A free-standing 2D crystal of 14H-lead iodide (4 layers thick) was studied in r2SCAN+rVV10, where its E$_{vac}$ − E$_{CBM}$ equals 3.79 eV.